Relaxed structures from a DFT study of B on Ga's site at the Ga core of the 90° Shockley partial in GaSb (F-43m)

They can include metastable forms and reference structures, such as a clean host or a free molecule. Learned potentials proposed many of the starting structures, and made any amorphous part.

The defect in the dipole's cell (BGa287Sb288, charge -2, net moment 2 μB), relaxed in r2SCAN:
576
Lattice="21.2393 -21.3152 0.0118 23.7565 21.3152 -0.032 0 0 17.3492" pbc="T T T"
Sb 22.133 -18.208 0.024
Ga 24.606 -17.307 0.02
Sb 24.491 -14.651 0.013
Sb 16.97 -14.644 0.017
Ga 19.478 -13.754 0.02
Ga 26.957 -13.719 0.005
Sb 11.878 -11.1 0.024
Sb 19.441 -11.09 0.015
Sb 26.919 -11.079 0.001
Ga 21.95 -10.207 0.01
Sb 29.423 -7.581 -0.007
Sb 21.98 -7.547 0.012
Ga 24.488 -6.655 0.006
Ga 31.91 -6.714 0.008
Ga 9.301 -6.621 0.022
Ga 16.979 -6.645 0.006
Sb 31.94 -4.075 -0.003
Sb 9.216 -3.956 0.026
Sb 17.101 -3.983 0.001
Sb 24.605 -3.997 0.009
Ga 4.15 -3.1 0.025
Ga 19.652 -3.107 0.007
Ga 27.117 -3.102 -0.001
Sb 20.002 -0.46 0.01
Sb 41.365 -0.469 -0.014
Ga 22.519 0.454 0
Sb 38.345 3.046 0.008
Sb 22.846 3.103 0.003
Sb 15.525 3.25 -0.002
Ga 33.067 3.889 0.036
Ga 25.378 4.002 0.003
Ga 40.837 4.007 -0.001
Ga 18.002 4.066 0.001
Sb 33.094 6.59 0.006
Sb 18.07 6.696 0
Sb 25.5 6.662 0.001
Ga 28.025 7.542 0.005
Ga 35.624 7.514 -0.004
Ga 20.553 7.573 -0.003
Sb 20.574 10.219 -0.003
Sb 28.062 10.209 0
Ga 15.583 11.01 0.007
Ga 23.063 11.111 -0.007
Ga 30.58 11.095 0.009
Sb 15.571 13.65 0.034
Sb 23.025 13.765 -0.01
Sb 30.554 13.767 -0.003
Ga 18.035 14.581 -0.02
Ga 25.516 14.658 -0.009
Sb 25.413 17.314 -0.012
Ga 20.394 18.182 -0.015
Ga 34.432 -3.277 0.112
Sb 3.79 -0.446 0.118
Ga 1.255 0.45 0.058
Ga 8.668 0.5 0.095
Ga 14.934 0.7 0.35
Sb 34.901 -0.697 0.494
Ga 12.627 0.74 1.301
Sb 11.754 3.266 1.784
Sb 13.228 -3.857 2.016
Sb 37.512 -0.609 2.004
Ga 9.445 7.516 2.048
Sb 30.643 -11.156 2.114
Ga 13.171 -6.547 2.104
Ga 15.855 -3.041 2.147
Sb 31.068 -0.483 2.128
Ga 26.256 0.451 2.138
Sb 4.664 3.109 2.144
Ga 7.114 4.064 2.081
Ga 14.219 4.162 2.082
Sb 18.39 -18.199 2.189
Ga 20.879 -17.297 2.191
Sb 20.753 -14.643 2.183
Sb 28.195 -14.62 2.155
Ga 15.651 -13.8 2.186
Ga 23.245 -13.755 2.177
Sb 15.647 -11.108 2.177
Sb 23.201 -11.099 2.175
Ga 33.124 -10.29 2.151
Ga 10.621 -10.163 2.196
Ga 18.171 -10.208 2.186
Ga 25.69 -10.2 2.172
Sb 33.11 -7.667 2.156
Sb 10.633 -7.463 2.186
Sb 18.207 -7.534 2.193
Sb 25.715 -7.549 2.172
Ga 35.589 -6.82 2.233
Ga 20.736 -6.658 2.184
Ga 28.214 -6.673 2.161
Sb 5.465 -3.959 2.2
Sb 20.859 -3.995 2.192
Sb 28.308 -4.018 2.165
Ga 37.998 -3.205 2.153
Ga 23.388 -3.095 2.177
Ga 30.806 -3.142 2.176
Ga 7.97 -2.998 2.227
Sb 16.391 -0.423 2.247
Sb 23.704 -0.444 2.18
Ga 18.886 0.446 2.206
Ga 42.524 0.461 2.16
Sb 34.286 2.994 2.247
Sb 19.139 3.102 2.174
Sb 26.63 3.099 2.165
Ga 36.936 3.844 2.169
Ga 21.638 4.002 2.176
Ga 29.209 3.957 2.171
Sb 29.294 6.636 2.167
Sb 36.882 6.559 2.159
Sb 21.761 6.659 2.167
Sb 14.353 6.764 2.164
Ga 31.842 7.496 2.193
Ga 16.849 7.566 2.169
Ga 24.263 7.56 2.169
Sb 16.851 10.194 2.175
Sb 24.305 10.221 2.166
Sb 31.867 10.196 2.174
Ga 19.326 11.096 2.163
Ga 26.811 11.118 2.166
Sb 19.285 13.741 2.161
Sb 26.79 13.782 2.164
Ga 21.761 14.639 2.158
Ga 29.299 14.689 2.169
Sb 21.652 17.289 2.151
Ga 24.12 18.195 2.152
Sb 23.788 20.854 2.171
Sb 35.576 -4.199 2.285
Ga 5.108 0.462 2.259
Sb 7.703 -0.327 2.412
Ga 33.56 0.413 2.455
Sb 12.636 -0.319 3.844
Ga 10.669 4.113 4.136
Ga 12.065 -2.93 4.215
Ga 38.723 0.432 4.207
Sb 15.369 3.109 4.243
Sb 10.654 6.736 4.245
Sb 22.159 -18.201 4.347
Ga 24.645 -17.306 4.332
Sb 24.488 -14.657 4.343
Ga 19.48 -13.761 4.35
Ga 26.962 -13.762 4.338
Sb 19.446 -11.099 4.348
Sb 26.912 -11.119 4.333
Ga 29.406 -10.28 4.295
Ga 14.389 -10.16 4.336
Ga 21.954 -10.213 4.344
Sb 21.987 -7.554 4.345
Sb 29.392 -7.639 4.318
Sb 14.407 -7.463 4.311
Ga 31.882 -6.827 4.322
Ga 24.491 -6.654 4.339
Sb 31.891 -4.211 4.323
Sb 39.207 -4.053 4.342
Sb 24.61 -3.999 4.339
Ga 27.118 -3.107 4.334
Sb 27.405 -0.456 4.333
Sb 41.288 -0.463 4.292
Ga 29.923 0.402 4.327
Ga 1.256 0.457 4.343
Sb 22.857 3.103 4.342
Sb 38.325 3.081 4.328
Sb 8.209 3.232 4.324
Ga 17.872 3.982 4.313
Ga 25.391 4.001 4.335
Ga 40.838 3.999 4.318
Sb 18.029 6.634 4.335
Sb 25.514 6.667 4.333
Ga 20.519 7.534 4.333
Ga 35.626 7.501 4.336
Ga 13.126 7.602 4.33
Ga 28.04 7.56 4.33
Sb 13.119 10.223 4.333
Sb 20.554 10.188 4.328
Sb 28.088 10.235 4.329
Ga 23.043 11.093 4.333
Ga 30.612 11.144 4.334
Sb 23.009 13.75 4.329
Sb 30.621 13.836 4.329
Ga 18.049 14.617 4.335
Ga 25.5 14.644 4.328
Sb 25.39 17.3 4.323
Ga 20.411 18.199 4.318
Sb 16.971 -14.653 4.35
Sb 11.879 -11.11 4.358
Ga 16.952 -6.605 4.359
Ga 9.386 -6.489 4.36
Sb 17.038 -3.931 4.371
Sb 9.409 -3.774 4.36
Ga 34.329 -3.302 4.444
Ga 4.118 -3.111 4.354
Ga 19.612 -3.085 4.357
Sb 3.77 -0.451 4.358
Sb 19.958 -0.437 4.434
Ga 15.125 0.438 4.391
Ga 22.505 0.453 4.375
Sb 30.433 3.043 4.364
Ga 33.057 3.877 4.432
Sb 33.09 6.58 4.389
Ga 15.619 11.04 4.352
Sb 15.601 13.663 4.376
Ga 8.789 0.665 4.707
Sb 33.896 -0.711 4.852
Ga 11.066 0.67 5.713
Sb 31.272 -0.625 6.347
Sb 11.804 3.165 6.33
Sb 37.706 -0.482 6.446
Ga 9.43 7.577 6.437
Sb 18.375 -18.205 6.522
Ga 20.874 -17.31 6.517
Sb 20.744 -14.651 6.522
Sb 28.19 -14.608 6.522
Ga 23.239 -13.768 6.516
Ga 15.699 -13.746 6.518
Sb 15.67 -11.071 6.503
Sb 23.195 -11.11 6.514
Sb 30.636 -11.105 6.481
Ga 10.621 -10.165 6.525
Ga 18.192 -10.196 6.515
Ga 25.685 -10.211 6.501
Ga 33.121 -10.243 6.511
Sb 25.704 -7.563 6.507
Sb 33.109 -7.62 6.516
Sb 10.63 -7.464 6.526
Sb 18.225 -7.532 6.511
Ga 35.599 -6.793 6.549
Ga 20.751 -6.656 6.513
Ga 28.204 -6.705 6.491
Ga 13.16 -6.534 6.492
Sb 28.277 -4.058 6.502
Sb 5.43 -4.001 6.514
Sb 20.872 -3.998 6.51
Sb 13.203 -3.836 6.475
Ga 30.761 -3.207 6.468
Ga 23.401 -3.1 6.51
Ga 37.961 -3.145 6.497
Ga 7.923 -3.045 6.514
Sb 23.731 -0.451 6.523
Ga 26.245 0.462 6.51
Ga 42.52 0.454 6.467
Sb 4.603 3.116 6.514
Sb 19.085 3.095 6.495
Sb 26.612 3.11 6.513
Ga 14.29 4.009 6.459
Ga 21.607 3.986 6.497
Ga 29.173 3.994 6.505
Ga 37.037 3.975 6.525
Ga 7.046 4.074 6.521
Sb 21.75 6.648 6.502
Sb 36.947 6.649 6.505
Sb 14.328 6.658 6.48
Sb 29.279 6.663 6.506
Ga 16.815 7.528 6.503
Ga 24.257 7.543 6.5
Ga 31.82 7.537 6.527
Sb 16.844 10.167 6.516
Sb 24.298 10.205 6.499
Sb 31.859 10.223 6.51
Ga 19.323 11.073 6.498
Ga 26.804 11.096 6.499
Sb 19.293 13.719 6.493
Sb 26.774 13.758 6.495
Ga 21.762 14.647 6.497
Ga 29.28 14.655 6.492
Sb 21.66 17.303 6.492
Ga 24.132 18.209 6.494
Sb 23.828 20.873 6.495
Sb 35.567 -4.17 6.585
Ga 15.798 -2.995 6.56
Sb 7.336 -0.431 6.626
Ga 4.859 0.454 6.569
Ga 18.645 0.454 6.591
Sb 34.514 3.043 6.591
Sb 16.039 -0.335 6.744
Ga 35.228 0.454 6.789
Sb 11.075 -0.392 8.221
Ga 30.068 0.422 8.548
Sb 14.433 -7.496 8.646
Sb 39.201 -4.077 8.649
Ga 11.71 -2.986 8.559
Sb 27.492 -0.465 8.635
Ga 38.862 0.4 8.639
Sb 30.458 3.071 8.647
Ga 10.684 4.093 8.558
Sb 10.65 6.718 8.605
Ga 13.133 7.566 8.645
Sb 22.127 -18.207 8.698
Ga 24.598 -17.307 8.692
Sb 24.49 -14.651 8.687
Sb 16.973 -14.643 8.691
Ga 19.482 -13.755 8.694
Ga 26.953 -13.714 8.677
Sb 11.878 -11.095 8.699
Sb 19.445 -11.09 8.689
Sb 26.918 -11.076 8.674
Ga 14.398 -10.181 8.673
Ga 21.955 -10.209 8.685
Ga 29.41 -10.211 8.65
Sb 29.422 -7.572 8.667
Sb 21.983 -7.549 8.687
Ga 24.491 -6.656 8.68
Ga 31.912 -6.712 8.682
Ga 9.302 -6.611 8.697
Ga 16.976 -6.637 8.681
Sb 31.941 -4.073 8.672
Sb 17.093 -3.975 8.676
Sb 24.606 -3.999 8.683
Sb 9.213 -3.945 8.701
Ga 4.152 -3.101 8.7
Ga 19.646 -3.102 8.682
Ga 27.121 -3.111 8.673
Sb 19.991 -0.453 8.683
Sb 41.373 -0.461 8.66
Ga 1.258 0.452 8.732
Ga 22.51 0.455 8.673
Sb 38.354 3.049 8.682
Sb 8.269 3.112 8.659
Sb 22.826 3.105 8.677
Sb 15.496 3.238 8.677
Ga 33.068 3.89 8.711
Ga 25.364 4.001 8.678
Ga 40.849 4.008 8.673
Ga 17.976 4.056 8.677
Sb 33.095 6.592 8.681
Sb 18.061 6.689 8.675
Sb 25.497 6.661 8.675
Ga 28.023 7.542 8.68
Ga 35.625 7.518 8.67
Ga 20.545 7.569 8.671
Sb 13.126 10.191 8.651
Sb 20.571 10.217 8.671
Sb 28.061 10.209 8.674
Ga 15.613 11.048 8.682
Ga 23.06 11.11 8.667
Ga 30.58 11.097 8.684
Sb 15.587 13.679 8.708
Sb 23.024 13.764 8.665
Sb 30.555 13.77 8.672
Ga 18.05 14.598 8.654
Ga 25.515 14.658 8.666
Sb 25.414 17.315 8.662
Ga 20.402 18.191 8.66
Ga 34.433 -3.275 8.787
Sb 3.794 -0.444 8.793
Ga 8.6 0.434 8.765
Ga 14.925 0.681 9.033
Sb 34.904 -0.696 9.168
Ga 12.644 0.687 10.05
Sb 13.215 -3.829 10.697
Sb 37.515 -0.605 10.676
Sb 11.86 3.174 10.736
Sb 28.19 -14.612 10.827
Sb 15.648 -11.105 10.848
Sb 30.63 -11.097 10.817
Ga 33.129 -10.277 10.83
Ga 25.693 -10.199 10.85
Sb 33.113 -7.655 10.834
Sb 25.717 -7.549 10.849
Ga 28.217 -6.681 10.845
Ga 13.166 -6.525 10.782
Sb 28.311 -4.024 10.844
Ga 38.002 -3.2 10.828
Ga 15.849 -3.035 10.827
Sb 31.071 -0.485 10.804
Ga 26.257 0.449 10.81
Ga 42.529 0.464 10.838
Sb 26.628 3.098 10.834
Ga 36.94 3.844 10.842
Ga 29.207 3.956 10.843
Ga 7.031 4.068 10.791
Ga 14.274 4.156 10.815
Sb 29.294 6.636 10.841
Sb 36.884 6.561 10.833
Sb 21.757 6.658 10.842
Sb 14.351 6.765 10.841
Ga 9.418 7.595 10.767
Ga 16.846 7.567 10.845
Ga 24.26 7.558 10.843
Sb 24.302 10.22 10.841
Sb 31.867 10.198 10.849
Ga 19.329 11.098 10.84
Ga 26.809 11.116 10.841
Sb 19.288 13.743 10.836
Sb 26.788 13.78 10.839
Ga 21.764 14.641 10.834
Ga 29.296 14.686 10.845
Sb 21.655 17.292 10.826
Ga 24.124 18.197 10.829
Sb 23.794 20.857 10.848
Sb 18.398 -18.196 10.869
Ga 20.89 -17.297 10.876
Sb 20.754 -14.642 10.86
Ga 15.653 -13.798 10.859
Ga 23.246 -13.758 10.855
Sb 23.204 -11.101 10.852
Ga 10.62 -10.158 10.871
Ga 18.173 -10.207 10.859
Sb 10.631 -7.455 10.862
Sb 18.207 -7.532 10.865
Ga 35.593 -6.811 10.91
Ga 20.737 -6.657 10.856
Sb 5.46 -3.963 10.878
Sb 20.858 -3.994 10.863
Ga 23.388 -3.095 10.85
Ga 30.808 -3.144 10.852
Ga 7.966 -3.011 10.917
Sb 16.395 -0.421 10.931
Sb 23.703 -0.444 10.851
Ga 18.886 0.45 10.886
Ga 5.101 0.463 10.944
Sb 34.289 2.994 10.921
Sb 4.603 3.104 10.852
Sb 19.111 3.106 10.862
Ga 21.618 4.001 10.855
Ga 31.842 7.498 10.867
Sb 16.855 10.196 10.85
Sb 35.578 -4.193 10.961
Sb 7.691 -0.346 11.112
Ga 33.563 0.413 11.129
Sb 12.638 -0.321 12.598
Ga 12.062 -2.931 12.923
Ga 38.723 0.432 12.883
Sb 10.658 6.743 12.921
Sb 22.158 -18.2 13.046
Sb 16.971 -14.653 13.024
Sb 24.486 -14.656 13.026
Ga 19.48 -13.761 13.025
Ga 26.959 -13.76 13.012
Sb 11.879 -11.11 13.03
Sb 19.446 -11.099 13.021
Sb 26.911 -11.117 13.015
Ga 29.406 -10.279 13.015
Ga 14.39 -10.16 13.007
Ga 21.954 -10.213 13.018
Sb 21.988 -7.554 13.018
Sb 29.392 -7.639 13.015
Sb 14.407 -7.464 12.98
Ga 31.882 -6.826 13.003
Ga 24.491 -6.654 13.015
Ga 16.953 -6.606 13.033
Ga 9.386 -6.489 13.041
Sb 31.891 -4.211 13.002
Sb 39.208 -4.052 13.017
Sb 24.61 -3.999 13.012
Sb 17.039 -3.932 13.045
Ga 4.118 -3.11 13.035
Ga 19.614 -3.086 13.03
Ga 27.119 -3.107 13.009
Sb 27.406 -0.456 13.006
Sb 41.288 -0.462 12.966
Sb 3.771 -0.449 13.045
Ga 29.925 0.401 13.002
Ga 1.257 0.458 13.027
Ga 22.51 0.453 13.049
Sb 30.433 3.043 13.036
Sb 15.37 3.11 12.989
Sb 22.858 3.104 13.011
Sb 38.325 3.081 13.003
Sb 8.199 3.246 12.998
Ga 17.873 3.984 13.03
Ga 25.392 4.001 13.005
Ga 40.838 3.999 12.993
Ga 10.666 4.122 12.978
Sb 18.031 6.636 13.011
Sb 25.514 6.668 13.005
Ga 20.521 7.535 13.009
Ga 35.626 7.501 13.009
Ga 13.131 7.607 13.01
Ga 28.04 7.561 13.003
Sb 13.121 10.227 13.01
Sb 20.555 10.189 13.006
Sb 28.088 10.236 13.003
Ga 15.621 11.042 13.025
Ga 23.044 11.094 13.009
Ga 30.612 11.144 13.009
Sb 23.01 13.751 13.005
Sb 30.621 13.836 13.005
Ga 18.049 14.618 13.01
Ga 25.501 14.645 13.004
Sb 25.39 17.301 13
Ga 20.412 18.2 12.993
Ga 24.643 -17.305 13.055
Sb 9.408 -3.774 13.051
Ga 34.33 -3.302 13.12
Sb 19.965 -0.438 13.109
Ga 15.14 0.437 13.082
Ga 33.057 3.877 13.104
Sb 33.091 6.58 13.063
Sb 15.602 13.665 13.051
Ga 8.79 0.689 13.39
Sb 33.899 -0.712 13.525
Ga 11.053 0.739 14.443
Sb 31.275 -0.622 15.025
Ga 30.761 -3.203 15.145
Sb 37.705 -0.485 15.12
Ga 42.514 0.451 15.145
Sb 18.367 -18.207 15.202
Ga 20.863 -17.31 15.203
Sb 20.742 -14.652 15.199
Sb 28.19 -14.606 15.195
Ga 23.237 -13.765 15.196
Ga 15.698 -13.748 15.19
Sb 30.65 -11.16 15.184
Sb 15.67 -11.074 15.173
Sb 23.191 -11.108 15.191
Ga 33.117 -10.254 15.192
Ga 10.622 -10.17 15.199
Ga 18.191 -10.198 15.188
Ga 25.681 -10.212 15.18
Sb 25.703 -7.562 15.184
Sb 33.107 -7.63 15.195
Sb 10.632 -7.472 15.202
Sb 18.226 -7.534 15.183
Ga 35.595 -6.8 15.226
Ga 20.75 -6.657 15.185
Ga 28.2 -6.697 15.176
Ga 13.167 -6.553 15.17
Sb 28.276 -4.052 15.181
Sb 5.438 -3.989 15.192
Sb 20.874 -4 15.182
Sb 13.215 -3.862 15.157
Ga 23.402 -3.1 15.183
Ga 37.958 -3.15 15.172
Ga 7.929 -3.019 15.203
Ga 15.806 -3 15.239
Sb 23.735 -0.452 15.197
Ga 26.247 0.465 15.182
Sb 4.655 3.12 15.222
Sb 19.116 3.091 15.182
Sb 26.615 3.112 15.183
Ga 14.233 4.022 15.185
Ga 21.629 3.988 15.175
Ga 29.175 3.995 15.177
Ga 37.033 3.974 15.199
Ga 7.112 4.082 15.232
Sb 36.946 6.648 15.178
Sb 14.337 6.663 15.156
Sb 21.756 6.651 15.177
Sb 29.28 6.663 15.18
Ga 9.455 7.502 15.151
Ga 16.823 7.532 15.178
Ga 24.262 7.546 15.174
Ga 31.82 7.536 15.201
Sb 16.842 10.168 15.191
Sb 24.302 10.208 15.174
Sb 31.859 10.221 15.185
Ga 19.322 11.073 15.174
Ga 26.808 11.1 15.173
Sb 19.291 13.719 15.168
Sb 26.779 13.764 15.17
Ga 21.761 14.646 15.173
Ga 29.285 14.663 15.168
Sb 21.658 17.301 15.167
Ga 24.129 18.207 15.171
Sb 23.822 20.87 15.173
Sb 35.565 -4.176 15.262
Sb 7.355 -0.395 15.331
Ga 4.869 0.457 15.253
Ga 18.659 0.451 15.27
Sb 34.511 3.041 15.265
Sb 11.695 3.263 15.28
Sb 16.057 -0.339 15.427
Ga 35.228 0.453 15.464
Sb 11.089 -0.439 16.882
Ga 11.721 -3.027 17.236
Ga 30.066 0.424 17.222
B 10.672 4.103 17.236
Ga 14.401 -10.193 17.348
Ga 29.415 -10.223 17.325
Sb 14.44 -7.513 17.32
Sb 39.193 -4.09 17.324
Sb 27.49 -0.459 17.311
Ga 38.856 0.398 17.315
Sb 30.457 3.072 17.322
Sb 8.539 3.222 17.322
Sb 10.653 6.432 17.272
Ga 13.087 7.486 17.319
Sb 13.091 10.129 17.325
